Computed values

Calculations on the aqueous oxidation of the Si-H bond of SiH-H on an edge of a ten-atom cage cut from silicon and capped with H, as on a (100) face (a cluster model of silicon) by H2O2 (explicit solvation by 3 extra waters, 1 molar etchant, oxidation in more than one elementary step) with B3LYP-D4/C-PCM (remark: this method missed its lab check) yield a ΔG at 25 °C from the lower to the upper of the two points defining the ωB97M-V barrier of 137.0 kJ/mol.